Simulation summary

## BaAl2SnO6 (I-42m, tetragonal)
r²SCAN results
hole effective mass (harmonic mean over directions): 1.149 m_0

## BaSrHf2O6 (P4/mmm, tetragonal), +4.5% shear, axes [110] and [001]
GLLB-SC results
remark: doubtful
hole effective mass (harmonic mean over directions): 1.590 m_0

## NaLiB2O4 (I-4), at 1.5 GPa
GGA-PBE results
remark: doubtful
hole effective mass (harmonic mean over directions): 3.362 m_0

## K3TaO8 (I-42m, tetragonal), +1.6% isotropic strain within the (001) plane
GGA-PBEsol results
hole effective mass (harmonic mean over directions): 3.802 m_0
E_strained − E_unstrained: 1.854 meV per atom
half-trace of the in-plane stress tensor (compression negative): 1.452 GPa

## BaSrTi2O6 (Pm, monoclinic), +1.6% isotropic strain within the (100) plane
vdW-DF-cx results
hole effective mass (harmonic mean over directions): 1.201 m_0

## TiPtS4 (P2/m, monoclinic)
PBE+D3(BJ) results
remark: doubtful: the gap is so narrow that the bands may be inverted
hole effective mass (harmonic mean over directions): 0.438 m_0

## Zn2Sn3O8 (P6_3mc, hexagonal), -1% isotropic strain within the (0001) plane
GGA-PBEsol results
remark: doubtful
hole effective mass (harmonic mean over directions): 2.857 m_0

## Ga6AlN7 (C2/m, monoclinic), -0.5% isotropic strain within the (100) plane
GGA-PBE results
remark: doubtful
hole effective mass (harmonic mean over directions): 0.728 m_0